First-principles data

Ca5Au4Mg [P4/mmm], +1.2% uniaxial strain along [001]
functional: PBEsol
density of electronic states g(E) within roughly 0.2 eV on either side of the Fermi level: 0.674 states/eV per atom
elastic strain energy: 0.395 meV per atom
uniaxial tensile stress (negative in compression): 0.399 GPa

BaTiP2 [Cmcm]
functional: HSE06
remark: doubtful: it includes the strain energy of another functional's geometry
formation energy per atom: -1.12 eV/atom